Computed values

Cl5 Mn1 Tl3 (#140)
functional: PET-OMat-S (machine-learned potential)
formation energy: -1.22 eV/atom

Cd1 Mg1 S6 Zn4 (#156)
functional: PET-OMAD-S (machine-learned potential)
formation energy: -0.87 eV/atom

Hg1 I4 Nb1 (#12)
functional: r²SCAN+D3(BJ)
formation energy: -0.61 eV/atom

Bi1 In1 Te3 (#160)
functional: MS-PBEl
formation energy: -0.02 eV/atom

In2 N7 Sc5 (#12), C2/m order with 48% unlike pairs
functional: PET-OMAD-S (machine-learned potential)
formation energy: -1.42 eV/atom

Nb1 O5 V1 (#129)
functional: r²SCAN+D3(BJ)
formation energy: -2.59 eV/atom

N1 O2 Sr1 Ta1 (#99)
functional: SevenNet-l3i5 (machine-learned potential)
formation energy: -2.36 eV/atom

Cr3 Si1 (#225)
functional: optB86b-vdW
formation energy: -0.15 eV/atom
lab value: Cr3 Si1 (Pm-3n): formation enthalpy = -141.5 kJ/mol (298 K)